Calculated properties

compound & symmetry & theory & result \\
\hline
ZnI (zinc iodide) & P6_3/mmc & HSE06+D3 & ΔH_f -0.37 eV/atom \\
Pt5Al2O4 (platinum aluminum oxide) & R-3m & DFT-r2SCAN & volumetric mass density 13.82 g/cm3; energy above the convex hull of competing phases 28 meV per atom; DOS at the Fermi level 0.30 per eV per atom \\
BaBiF (barium bismuth fluoride) & P4/nmm & r2SCAN+rVV10 & mean atomic volume 30.0 Å³/atom \\
Ba2PbTiO6 & Amm2 & DFT-r2SCAN & volumetric mass density 7.12 g/cm3; energy above the convex hull of competing phases 18 meV per atom; crystal binding energy relative to isolated atoms 5.51 eV/atom \\